Calculated properties

When PrYSiO4Te in Pbcm, No. 57 is calculated with r²SCAN (remark: 4f moments left out), the magnetic moment is 0.00 μ_B/atom.
When SnSe5 in C2/m, No. 12 is calculated with r2SCAN+rVV10, the magnetic moment is 0.00 μ_B/atom.
When Cd(NH3)F2 in R3m, No. 160 is calculated with r2SCAN+D4, the magnetic moment is 0.00 μ_B/atom.
When NiO2 (nickel(IV) oxide) in Pnnm, No. 58 is calculated with r²SCAN, the magnetic moment is 0.00 μ_B/atom.
When stannite Ag2CdGeSe4 in I-42m is calculated with r²SCAN, the magnetic moment is 0.00 μ_B/atom.
We ran r2SCAN+U on Sr7Cu16PdO24 in Pmm2, No. 25 and found that its magnetic moment is 0.00 μ_B/atom.
When Hf3Sn7O20 in Cmmm is calculated with r²SCAN, the magnetic moment is 0.00 μ_B/atom.
When CsC5 in Cmmm, No. 65 is calculated with r2SCAN+rVV10, the magnetic moment is 0.00 μ_B/atom.
We ran r2SCAN+rVV10 on CuAlTe2 (copper aluminum telluride) in P2_1/c, No. 14 and found that its magnetic moment is 0.00 μ_B/atom.
When MgPt5Ag2 in P2/m, No. 10 is calculated with r²SCAN, the magnetic moment is 0.00 μ_B/atom.
When HgTa2PS2 in P-6m2, No. 187 is calculated with r²SCAN, the magnetic moment is 0.00 μ_B/atom.
When Si2AsH4 in Fddd, No. 70 is calculated with r²SCAN, the magnetic moment is 0.00 μ_B/atom.
We ran r²SCAN on TiTaCN in P6_3mc, No. 186 and found that its magnetic moment is 0.00 μ_B/atom.
When TaNb2Pb in P4/nmm, No. 129 is calculated with r²SCAN, the magnetic moment is 0.00 μ_B/atom.
We ran r²SCAN on Nb3Te4 in P6_3/m, No. 176 and found that its magnetic moment is 0.00 μ_B/atom.
We ran r²SCAN on La2Zr3N4 in R-3m, No. 166 (remark: the magnetic order is undecided) and found that its magnetic moment is 0.00 μ_B/atom.
We ran r2SCAN+rVV10 on (As4S4)(S8)4 in C222, No. 21 and found that its magnetic moment is 0.00 μ_B/atom.
When Li3CuO2 in I-42d, No. 122 is calculated with r²SCAN, the magnetic moment is 0.00 μ_B/atom.
When AuGaO2 in P63/mmc is calculated with r2SCANh, the magnetic moment is 0.00 μ_B/atom.
When Sr2Ni2SiP in Cmc2_1, No. 36 is calculated with r²SCAN, the magnetic moment is 0.00 μ_B/atom.
We ran r2SCAN+D4 on Bi2Pt2AuTe4 in P-3m1, No. 164 and found that its magnetic moment is 0.00 μ_B/atom.
When ZnTiN2 in P21 is calculated with r2SCAN+rVV10, the magnetic moment is 0.00 μ_B/atom.
When BaZnSe2 in I-42d, No. 122 is calculated with r²SCAN, the magnetic moment is 0.00 μ_B/atom.
When NASICON-type NaTi2(AsO4)3 is calculated with r²SCAN, the magnetic moment is 0.00 μ_B/atom.